- interstitial H in amorphous In-Ga-Zn oxide (In:Ga:Zn = 2:1:3), 162-atom sample no. 5, Fermi level at the conduction band minimum, against ½H2: r2SCAN (remark: a learned potential made the glass; not checked against measurements) E_form (q = +1, most stable site) -1.53 eV, formation energy at the most stable site in charge state -1 (hydride only at charge -1) 0.67 eV
- a-In–Ga–Zn–O with cation ratio In:Ga:Zn = 1:3:2, O atom (bonded to 1 In, 1 Ga and 1 Zn; 3.56 Å from the defect) at interstitial H (charge +1; as a hydroxyl; nearest metals Zn at 2.5 Å, In at 2.7 Å, Zn at 2.8 Å, Ga at 3.0 Å and Zn at 3.0 Å): LAK on r2SCAN geometries (remark: such values missed their lab check; a learned potential made the glass) nuclear quadrupole coupling constant C_Q of ¹⁷O 3.18 MHz